DFT results

compound & space group & functional & average QTAIM charge of Sr [e] & average QTAIM charge of Ag [e] \\
\hline
Sr3Ag11 & Immm & r²SCAN & 1.41 & -0.38 \\